First-principles data

Q: What does DFT (PBEsol) give for a (111) film of La3Mg (around 9 angstroms thick, outermost lanthanum swapped out for platinum)?
A: The calculated band gap is 0.00 eV.

Task: estimate the r2SCAN+D3(BJ) result for the Cu_P^{0} defect in CaCuP in P63/mmc (24 atoms per supercell, pure elements as reference) (remark: doubtful: it includes the strain energy of another functional's geometry).
Answer: defect formation energy 3.65 eV

Task: estimate the DFT (PBE) result for ZrTa3C4 in Pm-3m (remark: doubtful: it includes the strain energy of another functional's geometry).
Answer: energy of mixing from ZrC and TaC in the Fm-3m structure -6.304 meV/atom

Q: What does DFT (PBEsol) give for Cd2TeS in Cm?
A: The volume is 29.1 Å³/atom.

Task: estimate the DFT (PBEsol) result for Y3In2AlGa2N8 in Cm (remark: doubtful).
Answer: mean electron mass 0.19 m_e

Task: estimate the rev-vdW-DF2 result for Ti2NbVGe8 in C222.
Answer: calculated band gap 0.00 eV

Task: estimate the SevenNet-l3i5 (machine-learned potential) result for the v_O^{0} defect (next to 4 Mg and 2 Zn) in Mg3ZnO4 in Cmmm (in-plane biaxial strain of -1%, (001) orientation (pseudocubic {110}), 32-atom simulation cell, elemental phases as reference).
Answer: defect formation energy 5.55 eV

Q: What does DFT (PBEsol) give for Hf2TiSiO8 in I-4m2?
A: The volume is 11.3 Å³/atom.

Q: What does PET-OMAD-S (machine-learned potential) give for Cd3Zn2S3Te2 in P1?
A: The volume is 25.6 Å³/atom.

Task: estimate the DFT (PBEsol) result for Si4GeC3 in P-43m.
Answer: transverse speed of sound in a polycrystal 5.435 km/s and elastic Debye temperature 770.1 K

Task: estimate the DFT-LDA result for In3AlN4 in P3m1.
Answer: lattice constant a 3.389 Å and lattice constant c 11.08 Å

Q: What does PBEsol+D3 give for the (11-20) surface of GaAlNAs in P3m1 (5.3 Å film)?
A: The ionization energy is 5.10 eV.

Task: estimate the DFT-LDA result for a (1 1 0) slab of chalcopyrite silver gallium telluride (thickness t = 6.7 Å).
Answer: ionization energy 5.47 eV

Task: estimate the PET-OMat-S (machine-learned potential) result for the v_Si^{0} defect (site 1 of 10) in SnGeSi10 in Cm (36 atoms per supercell, pure elements as reference).
Answer: defect formation energy 2.51 eV

Task: estimate the DFT (PBE) result for a (110) film of BaCl2 (about 10 Å thick, with Pb for the outermost Ba).
Answer: electron affinity 3.22 eV

Q: What does DFT (r2SCAN) give for the Sb_Sn defect in SnC7 in P-43m (substitution level 1/4)?
A: The lattice constant a is 4.021 Å, the mean distance from the doped site to its 4 nearest neighbours is 1.941 Å and the change in volume per atom is 0.419 %.